compound & space group & system & functional & remark & result \\
\hline
ordered PbGe₀.₂₅Sn₀.₇₅ & P2 & -2% uniaxial strain along [001] & GGA-PBEsol & - & density of states within about 0.2 eV of the Fermi energy 0.172 states/eV per atom; strain energy 1.516 meV/atom; uniaxial tensile stress (negative in compression) -0.596 GPa \\
Pb2NCl & R-3m & at 2 GPa & GGA-PBEsol & - & density of states within about 0.2 eV of the Fermi energy 0.128 states/eV per atom \\
elpasolite (K₂NaAlF₆) & - & -2% biaxial strain in the (111) plane & HSE03 & - & calculated Eg^dir 9.263 eV \\
Al3V3N8 & P-6 & +0.8% uniaxial strain along [1-100] & GGA-PBE & doubtful & density of states within about 0.4 eV of the Fermi energy 0.164 states/eV per atom \\
ordered Zn₃Ga₀.₅Al₁.₅O₆ & Cm & -1% biaxial strain in the (001) plane & r2SCAN meta-GGA & - & mh* (harmonic average over directions) 1.326 m0; strain energy 1.598 meV/atom; mean in-plane stress σ∥ (positive = tensile) -2.289 GPa \\
ordered Sn₀.₂Ge₀.₈Te & Cm & +1.2% uniaxial strain along [100] & GGA-PBEsol & - & strain energy 0.546 meV/atom; uniaxial tensile stress (negative in compression) 0.560 GPa \\
Pb₂ZrNbO₆ & P4/mmm & +1.2% shear strain between [110] and [001] & GGA-PBEsol & doubtful: the cells may differ in a second way, such as a distortion that only some of them made, so their differences needn't come from the stated change & ⟨dNN⟩ 2.145 Å; shortest bond length from Pb to its first coordination sphere 2.613 Å; longest Pb–neighbour distance in the first coordination sphere 3.173 Å \\
ordered Ge₀.₅Si₀.₅O₂ & I4̄ & -2.4% biaxial strain in the (110) plane & GGA-PBEsol & doubtful & mh* (harmonic average over directions) 3.576 m0 \\